DFT results

r2SCAN and r2SCAN+rVV10 gives W3MoSe4S4 (space group P-6m2) an electronic contribution to the dielectric constant of 11.6, an ionic dielectric constant of 0.13, a refractive index of 3.40, an optical birefringence of 1.344, a R (below E_g) of 0.298 and an electronic polarizability of 43.1 Å³ per formula unit.

r2SCAN+rVV10 gives GeSeS (space group P21/c, #14) an rms displacement of Ge along the a axis at 298 K of 0.143 angstrom, a u_rms(Ge) along b at 298 K of 0.128 angstrom, an rms displacement of Ge along c at 298 K of 0.116 angstrom, an rms displacement of Se along the a axis at 298 K of 0.139 angstrom, a u_rms(Se) along b at 298 K of 0.138 angstrom and an rms displacement of Se along c at 298 K of 0.155 angstrom.

DFT (r2SCAN) predicts that K2Al2Si3O10 (space group Fdd2, #43) has an electronic contribution to the dielectric constant of 2.29, an ionic dielectric constant of 7.16, a refractive index of 1.51, an optical birefringence of 0.015, a R (below E_g) of 0.042 and an electronic polarizability of 17.9 Å³ per formula unit.

r2SCAN + SOC predicts that holes in the valence band of magnesium palladium oxide (Mg2PdO4) (space group Imma, #74) (remark: The undoped crystal's own electrons and holes change the coefficient by 10 μV/K or more up to 10¹⁹ per cm³ at 900 K, and the second set's often at heavier doping and lower temperature too. Those values hang on the gap, and on giving electrons and holes the same relaxation time. r2SCAN usually makes a gap too narrow. HSE06 gives these bands a gap of 2.47 eV) has a S at carrier concentration 1e+18 cm⁻³ and T = 600 K of 718 μV/K, a S at carrier concentration 1e+19 cm⁻³ and T = 600 K of 520 μV/K, a S at carrier concentration 1e+20 cm⁻³ and T = 600 K of 325 μV/K and a S at carrier concentration 1e+21 cm⁻³ and T = 600 K of 148 μV/K.